Calculated properties

| Formula | Symmetry | measured | Method | Calculated band gap [eV] |
|---|---|---|---|---|
| As4Se6 | Fd-3m | As4Se6 (amorphous): optical gap = 1.75 eV (approximate) | r2SCAN+rVV10 | 1.46 |